With AM05, we obtain for NaLiPo2Se2S2 (F222, no. 22) (remark: doubtful: it includes the strain energy of another functional's geometry) a ΔE_mix vs. I-4m2 NaPoSeS and I-4m2 LiPoSeS of 2.903 meV/atom.